Q: What does HSE06 on r2SCAN geometries give for a Ga atom (bonded to 4 O; 3.94 Å from the defect) at an O vacancy (charge 0; the missing O was bonded to 1 Ga and 2 Zn; nearest metals Zn at 1.5 Å, Ga at 1.7 Å, Zn at 1.9 Å, Ga at 3.2 Å and In at 3.6 Å) in amorphous In-Ga-Zn oxide (In:Ga:Zn = 1:4:1) (remark: such values missed their lab check; a learned potential made the glass; includes a lasting rearrangement of the glass)?
A: The quadrupole coupling C_Q of ⁷¹Ga is 18.0 MHz.

Q: What does r²SCAN give for a Ga atom (bonded to 4 O; 3.34 Å from the defect) at an O vacancy (charge 0; the missing O was bonded to 3 Ga; nearest metals Ga at 1.4 Å, Ga at 2.2 Å, Ga at 2.8 Å, Zn at 3.3 Å and Ga at 3.3 Å) in a-Ga-Zn-O (cation ratio Ga:Zn = 2:1) (remark: such values missed their lab check; a learned potential made the glass)?
A: The quadrupole coupling C_Q of ⁷¹Ga is -18.4 MHz and the field-gradient asymmetry η is 0.20.

Task: estimate the r²SCAN result for a Ga atom (bonded to 4 O; 2.60 Å from the defect) at an O vacancy holding two H (charge 0; as two H on metals; the missing O was bonded to 2 Ga and 1 Zn; nearest metals Zn at 1.7 Å, Ga at 1.9 Å, Ga at 2.1 Å, Ga at 3.1 Å and Zn at 3.3 Å) in amorphous In-Ga-Zn oxide (In:Ga:Zn = 1:2:1) (remark: such values missed their lab check; a learned potential made the glass).
Answer: quadrupole coupling C_Q of ⁷¹Ga -18.7 MHz and field-gradient asymmetry η 0.73

Q: What does r²SCAN give for a Ga atom (bonded to 4 O; 3.95 Å from the defect) at interstitial H (charge -1; as H on metal; nearest metals Ga at 1.7 Å, Ga at 1.8 Å, Ga at 2.6 Å, Ga at 2.9 Å and Ga at 3.2 Å) in amorphous Ga2O3 (remark: such values missed their lab check; a learned potential made the glass; usually not the lowest form at this charge; the sign means little, as η is near 1)?
A: The quadrupole coupling C_Q of ⁷¹Ga is 20.2 MHz and the field-gradient asymmetry η is 0.93.

Q: What does LAK on r2SCAN geometries give for a Ga atom (bonded to 5 O; 3.76 Å from the defect) at interstitial H (charge -1; as H on metal; nearest metals Ga at 1.7 Å, Ga at 1.8 Å, Ga at 2.7 Å, Ga at 3.2 Å and Ga at 3.2 Å) in a-In-Ga-O (cation ratio In:Ga = 1:5) (remark: such values missed their lab check; a learned potential made the glass; usually not the lowest form at this charge)?
A: The quadrupole coupling C_Q of ⁷¹Ga is 10.6 MHz.

Task: estimate the LAK on r2SCAN geometries result for a Ga atom (bonded to 5 O; 3.68 Å from the defect) at an O vacancy holding two H (charge 0; as two H on metals; the missing O was bonded to 2 In and 2 Ga; nearest metals Ga at 2.0 Å, Ga at 2.0 Å, In at 2.6 Å, In at 2.6 Å and Ga at 3.5 Å) in a-In-Ga-O (cation ratio In:Ga = 2:1) (remark: such values missed their lab check; a learned potential made the glass).
Answer: quadrupole coupling C_Q of ⁷¹Ga 26.2 MHz

Q: What does HSE06 on r2SCAN geometries give for a Ga atom (bonded to 5 O; 3.47 Å from the defect) at an O vacancy holding two H (charge +2; as one H on metal and a hydroxyl; the missing O was bonded to 4 Zn; nearest metals Zn at 1.8 Å, Zn at 2.1 Å, Zn at 2.7 Å, Zn at 2.9 Å and Ga at 3.5 Å) in amorphous indium gallium zinc oxide with an atomic ratio of In:Ga:Zn = 1:3:6 (remark: such values missed their lab check; a learned potential made the glass)?
A: The quadrupole coupling C_Q of ⁷¹Ga is 9.5 MHz.

Q: What does r2SCAN with semicore states give for a Ga atom (bonded to 4 O at 1.79 to 1.87 Å) in amorphous In-Ga oxide (In:Ga = 1:2) (defect-free, quenched sample 4) (remark: such values missed their lab check; a learned potential made the glass)?
A: The quadrupole coupling C_Q of ⁷¹Ga is -20.8 MHz.

Task: estimate the r2SCAN with semicore states result for a Ga atom (bonded to 4 O at 1.79 to 1.89 Å) in a-Ga-Zn-O (cation ratio Ga:Zn = 1:1) (defect-free, melt-quenched sample 3) (remark: such values missed their lab check; a learned potential made the glass).
Answer: quadrupole coupling C_Q of ⁷¹Ga -13.4 MHz

Task: estimate the r²SCAN result for a Ga atom (bonded to 4 O; 3.74 Å from the defect) at an O vacancy holding two H (charge 0; as two H on metals; the missing O was bonded to 3 Ga; nearest metals Ga at 1.9 Å, Ga at 2.1 Å, Ga at 2.6 Å, Ga at 3.0 Å and Ga at 3.4 Å) in a-Ga-Zn-O (cation ratio Ga:Zn = 5:1) (remark: such values missed their lab check; a learned potential made the glass).
Answer: quadrupole coupling C_Q of ⁷¹Ga -22.9 MHz and field-gradient asymmetry η 0.67

Q: What does LAK on r2SCAN geometries give for a Ga atom (bonded to 4 O at 1.82 to 1.87 Å) in a-In-Ga-O (cation ratio In:Ga = 1:1) (defect-free, melt-quenched sample 7) (remark: such values missed their lab check; a learned potential made the glass)?
A: The quadrupole coupling C_Q of ⁷¹Ga is 11.9 MHz.

Task: estimate the LAK on r2SCAN geometries result for a Ga atom (bonded to 5 O; 3.02 Å from the defect) at an O vacancy with one H 4.1 Å away (charge -1; as H on metal; the missing O was bonded to 3 In and 1 Ga; the metals nearest to the vacant site are In at 1.6 Å, In at 1.7 Å, In at 2.5 Å, In at 3.3 Å and In at 3.4 Å) in amorphous indium gallium zinc oxide with an atomic ratio of In:Ga:Zn = 4:1:1 (remark: such values missed their lab check; a learned potential made the glass; it may ionize in a larger cell; metals trap two of the electrons, and in HSE06 such forms are almost never as stable as charge +1; the sign means little, as η is near 1).
Answer: quadrupole coupling C_Q of ⁷¹Ga 5.9 MHz